DFT results

hexagonal close-packed Re by RPBE (remark: the lattice has imaginary phonons at 295 K in one or more functionals) -> lattice parameter a 2.7851 Å, c-axis lattice parameter 4.5003 Å [lab value: a = 2.76, c = 4.458 Å (293 K)]
amorphous Y<sub>2</sub>Si<sub>2</sub>O<sub>7</sub> with one added Na atom, q = +1 e, Fermi level in mid-gap, arithmetic mean over the global-minimum sites of the cells by HSE06 on r2SCAN geometries (remark: not checked against measurements; a learned potential made the glass; the glass settled further in some cells) -> solution energy with a gas-phase Na atom as reference -3.10 eV
a-In–Ga–Zn–O with cation ratio In:Ga:Zn = 1:3:6, O atom (bonded to 1 Ga and 4 Zn; 3.41 Å from the defect) at an O vacancy holding two H (charge 0; as two H on metals; the missing O was bonded to 1 Ga and 3 Zn; nearest metals Ga at 1.9 Å, Zn at 2.0 Å, Zn at 2.0 Å, Zn at 2.3 Å and Ga at 3.4 Å) by DFT-r2SCAN (remark: not checked against measurements; a learned potential made the glass; with the core hole its sign may differ) -> initial-state chemical shift of the O 1s binding energy from its mean in the defect-free film 0.02 eV, ΔE<sub>B</sub>(O 1s, initial state) with respect to the same site in the defect-free cell 0.08 eV
Ti(CH<sub>2</sub>)Cl<sub>3</sub>/C49-TiSi<sub>2</sub>(021) (Si-terminated, a < c < b) by rev-vdW-DF2 (remark: this method missed its lab check) -> formation energy taking Ti(s), CH<sub>4</sub>(g), HCl(g) and H<sub>2</sub>(g) as the reference states -4.18 eV